{"formula": "Al₃Ga₄P₃Sb₄", "sg": "Cm, No. 8", "xc": "SOGGA11", "calculated energy separation between the highest filled and lowest empty states [eV]": 0.000}
{"formula": "GdFeO3-type O₃VY", "case": "H at the O position (4-fold site), 1 out of 24", "xc": "HSE06", "calculated energy separation between the highest filled and lowest empty states [eV]": 0.503, "net μ_spin per cell [Bohr magnetons]": 17, "max. atomic spin moment m_s [Bohr magnetons]": 1.895}
{"formula": "TlMo2O2Cl7", "sg": "P-1", "case": "neutral O vacancy (site 1 of 2), 24-atom cell", "xc": "HSE06", "calculated energy separation between the highest filled and lowest empty states [eV]": 1.814, "net μ_spin per cell [Bohr magnetons]": 6, "max. atomic spin moment m_s [Bohr magnetons]": 2.471}
{"formula": "Sr2ScTaO6", "sg": "C2/m", "case": "Re substituting for Ta, 1 in 4", "xc": "DD-r2SCANH", "calculated energy separation between the highest filled and lowest empty states [eV]": 2.395, "net μ_spin per cell [Bohr magnetons]": 2, "max. atomic spin moment m_s [Bohr magnetons]": 1.104}
{"formula": "AuBaSb", "sg": "P6₃/mmc, No. 194", "case": "neutral vacancy on the Sb sublattice, 24-site supercell", "xc": "HSE06", "calculated energy separation between the highest filled and lowest empty states [eV]": 0.000}
{"formula": "huanzalaite (MgO₄W)", "case": "Cu at the Mg position, 1 out of 4", "xc": "HSE06", "calculated energy separation between the highest filled and lowest empty states [eV]": 3.136, "net μ_spin per cell [Bohr magnetons]": 1, "max. atomic spin moment m_s [Bohr magnetons]": 0.810}
{"formula": "Cu2CdSnSeTe3", "sg": "Cm", "xc": "HSE06", "calculated energy separation between the highest filled and lowest empty states [eV]": 0.659}
{"formula": "ordered CoGe₀.₃₇₅Si₀.₆₂₅", "sg": "R3, No. 146", "case": "Ir at the Co position (site 3 of 4), 1 out of 16", "xc": "LDA", "calculated energy separation between the highest filled and lowest empty states [eV]": 0.000}